A Ga atom (neighbours O at 1.82, 1.87, 1.88 and 2.26 Å; H at 1.79 Å; nearest metal Zn at 2.90 Å; 1.76 Å from the defect) at an O vacancy holding one H (charge +1; as H on metal; the missing O was bonded to 3 Ga; nearest metals Ga at 1.8 Å, Ga at 2.0 Å, Ga at 2.3 Å, Zn at 3.2 Å and Ga at 3.3 Å) in amorphous gallium-zinc oxide (2:1 Ga:Zn) was studied in r2SCAN ΔSCF (remark: not checked against measurements; a learned potential made the glass; without the cell's charged background, about 0.2 eV higher per unit of positive charge), where its Ga 2p binding energy relative to the average for gallium in the defect-free film equals 0.08 eV.